First-principles data

MACE-MPA-0 (machine-learned potential) gives Ir5Pd (Pm) (at 4 GPa) a volume of 14 Å³ per atom.
LDA predicts that LuGaB2O6 (R-3) has a calculated smallest direct gap of 4.956 eV.
HSE06 gives B5PAs2Sb2 (I-4m2) a mean electron mass of 0.38 electron masses.
PBEsol+SOC gives MgLa2C2 (I4/mmm) a calculated band gap of 0.0 eV.
r2SCAN+D3(BJ) predicts that TiMo2TaS8 (P-6m2) has a volume of 19 Å³ per atom.
HSE06 predicts that LaPtPb2Si (I4mm) has a bulk modulus of 79 GPa.
PET-OMAD-S (machine-learned potential) gives BaMg6Cu2Au2 (Amm2) an energy of formation of -0.3 eV per atom.
LDA gives RuCo2NiSi2 (P3m1) a lowest optical phonon at the zone centre (negative if imaginary) of 154.5 cm⁻¹.
HSE06 predicts that Cd3Hg2SSe4 (R3m) has a calculated smallest direct gap of 0.585 eV.
r²SCAN gives Tl2FeSnTe4 (I-42m) an energy of formation of -0.2 eV per atom.
r²SCAN gives Y2Pb (P4/nmm) a density of 7.153 g/cm³, a mean distance to the nearest neighbour of 3.204 Å, a lattice constant a of 4.580 Å, a lattice constant c of 8.522 Å and a mean distance from the Pb site to its 9 nearest neighbours of 3.287 Å.
SevenNet-l3i5 (machine-learned potential) predicts that Be2CuAlTe4 (I-42m) has a lowest optical phonon at the zone centre (negative if imaginary) of 68.00 cm⁻¹.
rev-vdW-DF2 predicts that HfZrW2Se2Te6 (Pm) has a mean distance from the W site to its 6 nearest neighbours of 2.718 Å.
r²SCAN gives Cu3NbTe4 (I-42m) a density of 6.103 g/cm³, a mean distance to the nearest neighbour of 2.588 Å, a lattice constant a of 6.018 Å, a lattice constant c of 11.93 Å and a mean distance from the Te site to its 4 nearest neighbours of 2.599 Å.
r²SCAN predicts that FeGe2 (I4/mcm) (-0.75% uniaxial strain along [001]) has a volume of 14 Å³ per atom.
OFR2 predicts that Nb8Co (I4/mmm) has a density of states within about 0.2 eV of the Fermi level of 0.935 states/eV per atom.
PBEsol gives NaLi2AcP2 (P-3m1) a transverse speed of sound in a polycrystal of 3.044 km/s and an elastic Debye temperature of 369.5 K.
HSE06+D3(BJ) predicts that Cr2S3Se (P3m1) (+1% biaxial strain parallel to (0001)) has a calculated smallest direct gap of 0.742 eV.
PET-OMat-S (machine-learned potential) gives MgZrAu (P4/nmm) a bulk modulus of 65 GPa.
PBEsol gives ZrMnPt2 (Pmmm) (+0.5% biaxial strain parallel to (001)) (remark: not the ground state) a density of states within about 0.4 eV of the Fermi level of 0.852 states/eV per atom, a largest spin moment on one atom of 2.743 μB, an energy relative to the unstrained cell of 0.589 meV/atom and a mean in-plane stress, positive in tension of 1.192 GPa.
r²SCAN gives MgCd2Zn3S6 (P3m1) (-1% biaxial strain in the (11-20) plane) a mean electron mass of 0.20 electron masses.
LDA predicts that 1T-WSe2 (P-3m1) has a density of states within about 0.2 eV of the Fermi level of 0.434 states/eV per atom and a mean Fermi velocity of 3.975 10⁵ m/s.
r2SCAN+SOC predicts that Ag7Cd (Fmmm) has a density of states within about 0.2 eV of the Fermi level of 0.260 states/eV per atom.
PET-OMat-S (machine-learned potential) gives PdNi2Al (P4/mmm) a volume of 12 Å³ per atom.